First-principles data

| formula | space group | case | functional | result |
|---|---|---|---|---|
| CsZnAs | P63/mmc | start: r²SCAN | GW (G0W0@r2SCAN) | computed electronic band gap 1.38 eV |
| RaRhO3 | P63/mmc | double counting: following, kelvin: 600 | PBEsol+DMFT at 600 K | magnetic-ion share of the DMFT DOS at the gap edge where that share is smaller (0 if gapless or if a wide band sets the gap) 0.0 % |
| RaBaPbO4 | P4/mmm | - | HSE06 | computed electronic band gap 2.13 eV |
| LiOH·2H2O | P1 | - | r2SCAN+D4 | V/N 7.5 Å³ per atom |
| Cs2KAuF6 | P4/mmm | gap: HSE06, wavelength: 589, thickness: 500 | r2SCAN+rVV10 with independent particles and HSE06's gap, at long wavelengths | n(0) (IPA) 1.56; long-wavelength birefringence in the independent-particle approximation 0.090 |
| Ba8(O2)9 | Fmmm | - | r2SCAN | magnetic moment 0.00 Bohr magnetons per atom |
| LuAlO3 (LuAP) | P63/mmc | - | PBE | magnetic moment 0.00 Bohr magnetons per atom |
| Sr2Mn2O5 | Pbam | - | r2SCAN | ΔEf -2.65 eV per atom |
| Cs4Ag3Au | P4/mmm | - | r2SCAN | magnetic moment 0.00 Bohr magnetons per atom |
| CuBeInS3 | P21 | - | HSE06 | computed electronic band gap 2.16 eV |
| HfIr2Sn2Sb | P3m1 | - | r2SCAN | density 12.04 g/cm3; decomposition energy (negative if stable) 24 meV atom⁻¹; cohesive energy per atom 5.59 eV per atom; DOS(EF) 0.22 per eV per atom |
| Cs2(N3)Br | P4/mbm | - | r2SCAN+rVV10 | elastic shear modulus 10 GPa; elastic modulus 26 GPa |